Simulation summary

Crystal; Symmetry; Case; Functional; Formation enthalpy [eV per atom]; measured
vanadium gallium oxide (V5Ga3O); P6_3/mcm, #193; -; r2SCAN; -0.69; -
CuZnGa2Al(NH3)Se5S; Pmn21; -; rev-vdW-DF2; -0.53; -
MgF2; P-3m1; -; r2SCAN+rVV10; -3.73; MgF2 (rutile, P42/mnm): formation enthalpy = -1124 kJ/mol
platinum gallium silicide (Pt2Ga2Si); P-3m1, #164; -; r2SCAN; -0.51; -
Tl3YF6; P21/c; -; r2SCAN; -2.88; -
intermetallic MgNiPt5Au3; Pmm2, #25; -; r2SCAN; -0.23; -
Ag3Sn2Si3P6; I-43m; -; r2SCAN+rVV10; -0.17; -
C3GaTeTi4; R3m, #160; -; r2SCAN; -0.76; -
intermetallic Ag2Al; Cmcm, #63; -; r2SCAN; -0.05; -
tantalum silicide (TaSi); Immm, #71; -; r2SCAN; -0.49; -
AcBi12Sc11O36; P1; -; r2SCAN; -2.53; -
calcium zirconium oxide (Ca2Zr3O8); P-1, #2; -; HSE06; -3.41; -
Ba2AgAs; Fm-3m; -; r2SCAN+rVV10; -0.87; -
intermetallic MnPtBi; F-43m, #216; -; r2SCAN+rVV10; -0.37; -
ordered Sn0.1Ge0.9; P2/c, #13; -; r2SCAN+rVV10; 0.02; -
Bi11Co2Er9Ni6Zr2; C2, #5; -; r2SCAN+rVV10; -0.73; -
CaB6; Pm-3m; no spin; r2SCAN; -0.48; CaB6 (Pm-3m): formation enthalpy = -28.6 kcal/mol, or -0.177 eV/atom (298 K)
K2WO4; C2/m; -; r2SCAN; -2.37; formation enthalpy = -1581 kJ/mol
CuPSe; Pbcn; -; r2SCAN; -0.20; -
intermetallic MgPt2; Fd-3m, #227; -; r2SCAN; -0.58; -
CGe3Nb5; P6_3/mcm, #193; -; r2SCAN+rVV10; -0.64; -
zinc metasilicate; P4/mbm, #127; -; r2SCAN+rVV10; -2.35; ZnSiO3 (phase not stated): formation enthalpy = -1260 kJ/mol (298 K)
lithium thorium oxide (Li2ThO3); Cmmm, #65; -; r2SCAN; -2.96; -
cupric chromate; P2_1/c, #14; -; r2SCAN+rVV10; -1.48; -
Li2MgSbSe4Tl; P3m1, #156; -; r2SCAN+rVV10; -0.93; -
GeHfO5Sr; C2/c, #15; -; r2SCAN; -3.02; -
Hf8O13Se3; P1, #1; -; r2SCAN; -3.25; -
thallium calcium selenide (Tl2CaSe2); Ibam, #72; -; rev-vdW-DF2; -0.86; -
FNa3O; Pnma, #62; -; r2SCAN; -1.91; -
La2N2S; C2/c; -; r2SCAN; -1.79; -
lanthanum palladium antimonide (LaPd5Sb); R-3, #148; -; r2SCAN; -0.69; -
MgRhIn2; Cmcm; -; r2SCAN; -0.40; -